r2SCAN meta-GGA gives hexagonal Ce1 Ru3 Si2 (P6/mmm) a V/N of 16.1 Å3/atom.

HSEsol gives tetragonal potassium hexachlorohafnate (I4/m) a V/N of 27.9 Å3/atom.

r2SCAN meta-GGA gives cubic Cs1 Ge2 I6 K1 (Fm3̄m) (spin polarisation off) a V/N of 41.4 Å3/atom.

r2SCAN meta-GGA predicts that orthorhombic Cs2 O7 Pb1 Ta2 (Fmm2) has a V/N of 16.4 Å3/atom.